Calculated properties

## hydroxylated m-HfO2(001) at a bridging OH coverage of 7.6 nm⁻², surface Hf atom (bonded to 6 O, and to S of the adsorbate; 1.1 Å below the adsorbate-free surface's top heavy atom) beside intact adsorbed EtSH, coverage = 0.95/nm2
HSE06 ΔSCF on r2SCAN+rVV10 geometries results
remark: its lab check passed, but had no case like this; its calibration, in a metal, may not carry over; less sure for a transition metal in a compound
binding energy E_b of the hafnium 4f7/2 level with respect to the vacuum level of the surface without adsorbates (calibrated to one measured line): 21.33 eV